Relaxed structures from a DFT study of an ordered monolayer of the phosphonic acid C18H39O3P (R-PO(OH)2 → RPO3H* + ½ H2, R = octadecyl) on bare W(110)

They can include metastable forms, forms that only their symmetry keeps from distorting, and reference structures, such as a clean host or a free molecule. Many lattices were held, and may come from another functional. Learned potentials proposed many of the starting structures, and made any amorphous part.

A slab (36 C, 76 H, 6 O, 2 P and 28 W atoms), relaxed in rev-vdW-DF2 with the first 14 atoms held:
148
Lattice="-9.1259 2.5812 0 -0.9126 -5.1624 0 0 0 54" pbc="T T F"
W -2.738 -3.872 1
W -9.126 -1.291 1
W -6.388 -1.291 1
W -3.65 -1.291 1
W -0.913 -1.291 1
W -7.301 1.291 1
W -4.563 1.291 1
W -7.301 -2.581 3.235
W -4.563 -2.581 3.235
W -1.825 -2.581 3.235
W -8.213 0 3.235
W -5.476 0 3.235
W -2.738 0 3.235
W 0 0 3.235
W -2.736 -3.874 5.508
W -9.134 -1.283 5.487
W -6.387 -1.287 5.476
W -3.634 -1.305 5.483
W -0.909 -1.295 5.5
W -7.316 1.301 5.477
W -4.562 1.289 5.479
W -5.46 -0.01 7.59
W -10.028 -2.579 7.704
W -7.304 -2.589 7.656
W -4.6 -2.574 7.709
W -1.827 -2.587 7.744
W -8.187 0.004 7.712
W -2.738 0.006 7.683
O -4.666 -2.728 9.943
O -2.042 -2.615 9.919
O -7.862 0.114 9.857
O -7.398 -2.793 9.979
O -8.979 2.451 10
O -2.435 0.277 10.057
H -6.459 -3.033 10.234
H -1.501 -0.115 10.15
P -3.319 -3.285 10.417
P -7.827 1.532 10.415
H -9.126 -0.276 12.094
H -4.026 0.425 12.092
C -3.308 -3.302 12.217
C -7.697 1.349 12.211
H -6.74 0.818 12.375
H -2.399 -3.857 12.508
H -3.18 -2.267 12.581
H -8.517 -2.819 12.681
C -4.562 -3.975 12.8
C -8.854 0.525 12.805
H -5.368 -3.225 12.909
H -0.626 -1.415 12.899
H -4.989 -0.911 13.918
H -0.901 -4.206 14.044
H -7.633 -0.766 14.033
H -2.542 -0.214 14
C -3.374 0.506 14.138
C -8.504 -0.095 14.164
C -4.583 -0.235 14.698
C -9.659 -0.886 14.782
H -3.922 -3.917 14.877
H -5.393 0.485 14.926
H -8.176 0.694 14.87
H -1.387 -2.787 14.974
H -5.871 -2.464 15.721
H -3.439 -1.763 15.709
H -8.462 -2.327 15.865
C -4.252 -1.047 15.947
H -0.843 -0.511 15.889
C -9.297 -1.629 16.071
C -5.446 -1.812 16.51
C -1.348 -4.992 16.662
H -3.842 -0.379 16.728
H -6.25 -1.097 16.775
H -8.913 -0.911 16.823
H -2.169 -4.289 16.904
H -4.293 -3.374 17.463
H -5.812 1.099 17.517
C -5.094 -2.656 17.732
H -1.69 -2.077 17.695
H -8.392 1.23 17.665
C -9.208 1.938 17.909
C -6.286 -3.418 18.305
H -4.661 -2.006 18.517
C -1.271 -1.419 18.481
H -7.082 -2.698 18.581
H -9.71 -2.551 18.688
H -2.081 -0.708 18.741
H -4.223 0.172 19.246
H -6.657 -0.505 19.305
H -2.547 -3.678 19.495
H -9.245 -0.395 19.451
C -5.019 0.893 19.521
C -0.923 -2.26 19.712
C -6.214 0.135 20.094
H -5.493 -3.625 20.308
C -2.118 -3.028 20.283
H -7.006 0.858 20.374
H -2.92 -2.311 20.55
H -0.499 -1.606 20.498
H -5.072 -1.449 21.027
H -7.509 -2.114 21.09
H -0.972 -4.595 21.243
C -5.863 -0.725 21.307
H -2.488 -0.127 21.293
C -1.772 -3.877 21.508
C -7.062 -1.478 21.88
H -5.419 -0.086 22.095
C -2.056 0.523 22.079
H -7.85 -0.752 22.162
H -3.769 -3.92 22.347
H -1.343 -3.227 22.296
H -5.924 -3.068 22.808
H -7.447 1.431 22.886
H -0.912 -1.045 23.041
C -6.712 -2.341 23.091
H -3.336 -1.742 23.095
C -1.712 -0.325 23.305
C -7.91 -3.091 23.671
H -6.262 -1.704 23.877
C -2.908 -1.086 23.878
H -8.696 -2.364 23.952
H -3.709 -0.365 24.137
H -1.282 0.326 24.092
H -5.855 0.486 24.6
H -8.286 -0.18 24.709
H -4.183 -3.35 24.928
H -1.769 -2.647 24.854
C -6.639 1.215 24.886
C -2.565 -1.922 25.112
C -7.83 0.469 25.484
H -7.095 -3.305 25.663
C -3.764 -2.67 25.695
H -8.616 1.196 25.767
H -4.569 -1.945 25.927
H -2.132 -1.264 25.89
H -6.681 -1.106 26.413
H -9.14 -1.764 26.545
H -2.631 -4.196 26.723
C -7.463 -0.378 26.702
H -4.156 0.262 26.808
C -3.43 -3.468 26.956
C -8.659 -1.118 27.299
H -7.003 0.271 27.471
C -3.725 0.965 27.54
H -3.005 -2.784 27.714
H -9.423 -0.409 27.659
H -5.433 -3.486 27.82
H -8.366 -1.755 28.148
H -3.458 0.391 28.442

A slab (18 C, 38 H, 3 O, 1 P and 16 W atoms), relaxed in rev-vdW-DF2 with the first 8 atoms held:
76
Lattice="3.6504 5.1624 0 -3.6504 2.5812 0 0 0 54" pbc="T T F"
W -1.825 1.291 1
W 0.913 1.291 1
W 0 3.872 1
W 2.738 3.872 1
W 0 0 3.235
W -0.913 2.581 3.235
W 1.825 2.581 3.235
W 0.913 5.162 3.235
W -1.825 1.294 5.466
W -2.738 3.867 5.467
W 0.007 3.882 5.515
W 2.731 3.864 5.515
W -3.639 2.589 7.611
W -0.925 2.567 7.619
W -1.85 5.115 7.743
W 0.938 5.208 7.779
O 1.741 2.62 9.906
O 1.046 5.09 9.894
H -1.173 3.987 10.535
P 0.988 3.753 10.64
O -0.511 3.285 10.876
H 0.105 6.907 11.584
H -0.812 0.61 12.033
C 1.719 3.932 12.271
C 3.033 4.724 12.323
H 1.861 2.907 12.662
H 0.959 4.41 12.916
H -1.736 2.871 13.187
C -0.026 7.235 13.735
H 0.798 1.475 13.893
H 0.283 6.194 13.95
C -2.497 3.011 13.979
H 2.827 4.881 14.472
H 0.037 3.728 14.874
H -1.469 1.773 15.427
C -1.86 2.806 15.355
H -1.132 4.828 15.621
C -0.736 3.794 15.665
H -2.643 2.888 16.135
H 1.81 4.503 16.536
C -0.076 3.561 17.025
H 0.326 2.529 17.066
C 1.043 4.555 17.335
H 0.64 5.586 17.302
H -0.847 3.616 17.819
H -0.057 0.108 18.206
H 2.12 3.284 18.72
C 1.712 4.314 18.689
H -1.234 1.179 18.978
C 2.826 5.312 19.005
H 0.944 4.358 19.487
H -1.925 3.448 19.884
C 3.495 5.065 20.357
H 0.256 6.618 20.382
H 0.544 1.931 20.658
C -2.695 3.483 20.681
H 2.727 5.102 21.155
H -0.143 4.186 21.571
C -2.03 3.231 22.033
H -1.622 2.201 22.056
H -1.323 5.255 22.339
C -0.916 4.225 22.365
H -2.8 3.268 22.829
H 1.645 4.896 23.269
H 0.139 2.937 23.746
C -0.259 3.97 23.721
H 0.47 5.989 24.01
C 0.863 4.954 24.053
H -1.031 4.015 24.514
H -0.214 0.466 24.991
C 1.502 4.711 25.42
H 1.89 3.675 25.461
H -1.393 1.572 25.731
C 2.627 5.695 25.739
H 0.721 4.774 26.201
H 3.07 5.504 26.728

A slab (18 C, 38 H, 3 O, 1 P and 16 W atoms), relaxed in rev-vdW-DF2 with the first 8 atoms held:
76
Lattice="5.4756 0 0 -1.8252 5.1624 0 0 0 54" pbc="T T F"
W 0.913 1.291 1
W 3.65 1.291 1
W 0 3.872 1
W 2.738 3.872 1
W 0 0 3.235
W 2.738 0 3.235
W -0.913 2.581 3.235
W 1.825 2.581 3.235
W 0.921 1.283 5.466
W 3.65 1.292 5.5
W 0.001 3.87 5.501
W 2.729 3.877 5.485
W -0.894 2.566 7.598
W 2.721 0.029 7.679
W 1.827 2.588 7.739
W 3.646 5.146 7.725
O 1.944 2.759 9.906
O 3.525 4.893 9.94
O 1.012 5.16 10.075
H 0.084 4.849 10.26
P 2.266 4.157 10.423
H 4.205 2.863 11.785
C 2.423 4.056 12.217
H 2.937 1.987 12.632
C 3.45 2.966 12.59
H 2.762 5.05 12.556
H 1.44 3.862 12.679
H 0.351 1.936 13.427
H -0.754 4.216 13.805
C 4.178 3.255 13.903
C -0.312 2.151 14.29
H 4.606 1.214 14.483
H 3.446 3.405 14.721
H 2.182 1.163 15.022
H 1.103 3.425 15.32
C 0.543 2.489 15.512
C 1.522 1.376 15.888
H 0.96 0.44 16.073
H -0.117 2.705 16.375
H 4.011 0.362 16.624
H 2.947 2.634 16.927
C 2.38 1.7 17.111
C 3.351 0.581 17.487
H 0.957 4.811 17.674
H 1.719 1.916 17.973
H -1.458 4.728 18.222
H 4.778 1.836 18.525
C 4.211 0.903 18.71
C 3.357 4.946 19.086
H 2.789 4.014 19.272
H 3.551 1.12 19.573
H 0.377 3.936 19.826
H 1.131 1.042 20.123
C 0.565 0.108 20.308
C -0.286 4.154 20.687
H -0.853 3.22 20.874
H -0.096 0.325 21.171
H 2.21 3.152 21.447
H 2.956 0.255 21.727
C 0.566 4.484 21.913
C 1.54 3.371 22.302
H 0.975 2.436 22.487
H -0.1 4.702 22.771
H 4.033 2.382 23.08
H 2.944 4.645 23.345
C 2.382 3.708 23.533
C 3.36 2.603 23.932
H 2.8 1.667 24.125
H 1.711 3.927 24.386
H 0.386 1.609 24.716
H -0.724 3.89 24.973
C 4.199 2.95 25.163
C -0.297 1.843 25.55
H 4.645 0.913 25.809
H 3.524 3.163 26.013
H 0.32 2.128 26.417

A slab (18 C, 38 H, 3 O, 1 P and 16 W atoms), relaxed in rev-vdW-DF2 with the first 8 atoms held:
76
Lattice="-5.4756 0 0 -0.9126 -5.1624 0 0 0 54" pbc="T T F"
W -5.476 -3.872 1
W -2.738 -3.872 1
W -3.65 -1.291 1
W -0.913 -1.291 1
W -4.563 -2.581 3.235
W -1.825 -2.581 3.235
W -2.738 0 3.235
W 0 0 3.235
W -5.487 -3.863 5.483
W -2.733 -3.877 5.487
W -3.65 -1.291 5.493
W -0.902 -1.295 5.492
W -3.655 -5.158 7.599
W -0.925 -5.157 7.739
W -4.539 -2.606 7.667
W -1.819 -2.562 7.742
O -0.121 -0.173 9.93
O -4.615 -2.563 10.022
O -1.675 -2.317 9.951
H -3.696 -2.226 10.213
P -0.41 -1.586 10.425
H -5.759 -3.784 12.006
C -0.421 -1.61 12.227
H -1.353 -1.106 12.538
H -5.071 -0.963 12.565
C -5.766 -3.034 12.817
H -3.62 -2.907 13.082
H -1.181 -3.259 13.429
H -3.219 -0.131 13.392
C -4.511 -3.186 13.681
C -4.325 -4.599 14.234
H -4.556 -2.465 14.52
H -5.273 -4.94 14.695
H -2.25 -4.374 14.815
H -1.895 -1.666 14.937
C -3.2 -4.724 15.262
C -2.096 -0.985 15.786
H -3.403 -4.041 16.109
H -3.045 -1.34 16.236
H -6.01 -3.204 16.444
H -5.503 -0.738 16.376
C -0.972 -1.116 16.815
C -0.762 -2.548 17.308
H -1.712 -2.932 17.731
H -1.184 -0.455 17.678
H -4.179 -2.298 17.931
H -4.697 -4.771 17.987
C -5.13 -2.68 18.353
C -4.924 -4.112 18.848
H -5.358 -2.023 19.215
H -5.874 -4.494 19.272
H -2.867 -3.858 19.473
H -2.466 -1.171 19.531
C -3.817 -4.242 19.895
C -2.694 -0.511 20.391
H -4.046 -3.585 20.756
H -3.643 -0.894 20.816
H -0.636 -0.256 21.011
H -1.136 -2.727 21.1
C -1.587 -0.634 21.438
C -1.378 -2.06 21.95
H -2.727 -5.128 22.292
H -2.331 -2.44 22.366
H -4.807 -1.782 22.593
H -5.318 -4.265 22.685
C -5.758 -2.168 23.012
C -5.538 -3.588 23.535
H -0.527 -1.5 23.86
H -1.002 -3.966 23.984
H -3.473 -3.315 24.109
H -3.057 -0.643 24.264
C -4.41 -3.688 24.563
C -4.194 -5.107 25.087
H -4.625 -3.008 25.408
H -4.184 -0.32 25.598
H -3.36 -5.154 25.805

A slab (18 C, 38 H, 3 O, 1 P and 16 W atoms), relaxed in rev-vdW-DF2 with the first 8 atoms held:
76
Lattice="-5.4756 0 0 -0.9126 -5.1624 0 0 0 54" pbc="T T F"
W -5.476 -3.872 1
W -2.738 -3.872 1
W -3.65 -1.291 1
W -0.913 -1.291 1
W -4.563 -2.581 3.235
W -1.825 -2.581 3.235
W -2.738 0 3.235
W 0 0 3.235
W -5.492 -3.864 5.493
W -2.737 -3.875 5.494
W -3.648 -1.291 5.491
W -0.907 -1.299 5.482
W -2.711 -0.01 7.608
W -6.374 -5.144 7.712
W -4.565 -2.601 7.672
W -1.865 -2.557 7.753
O -6.042 -4.971 9.915
O -4.756 -2.707 10.029
O -1.834 -2.677 9.964
H -4.849 -1.723 10.195
P -0.662 -3.526 10.431
H -3.753 -0.132 11.969
C -6.053 -3.65 12.233
H -1.516 -4.152 12.535
H -3.928 -3.84 12.637
C -4.834 -4.472 12.688
H -0.593 -2.639 12.677
H -2.977 -1.7 13.589
C -4.991 -5.076 14.084
H -5.067 -0.412 14.147
C -2.996 -0.946 14.402
H -2 -0.461 14.39
H -5 -4.281 14.854
H -2.244 -3.502 15.164
C -3.205 -1.654 15.741
H -4.229 -2.079 15.769
C -2.197 -2.773 15.996
H -1.169 -2.357 15.974
H -3.161 -0.917 16.566
H -0.585 -0.202 16.724
H -3.456 -3.901 17.344
C -2.422 -3.502 17.321
H -5.878 -4.248 17.544
C -1.437 -4.644 17.563
H -2.361 -2.778 18.156
H -5.321 -2.084 18.277
H -1.796 -0.611 18.9
C -0.76 -0.219 18.881
C -5.257 -1.368 19.118
H -4.221 -0.976 19.1
H -1.61 -4.664 19.721
H -4.583 -3.975 19.833
C -5.493 -2.106 20.434
H -1.054 -2.497 20.453
H -3.48 -2.863 20.648
C -4.516 -3.255 20.67
H -5.429 -1.389 21.274
H -2.932 -0.701 21.409
H -5.786 -4.376 22.014
C -4.75 -3.984 21.991
C -3.772 -5.132 22.236
H -2.736 -4.741 22.203
H -4.686 -3.262 22.826
H -2.189 -2.574 23.025
H -4.122 -1.073 23.604
C -3.086 -0.679 23.57
C -2.106 -1.821 23.832
H -1.069 -1.435 23.778
H -3.93 -5.105 24.392
H -1.404 -4.41 24.665
H -3.356 -2.884 25.235
C -2.32 -2.501 25.185
C -1.338 -3.639 25.449
H -5.775 -3.269 25.459
H -2.238 -1.744 25.986
H -1.528 -4.126 26.416
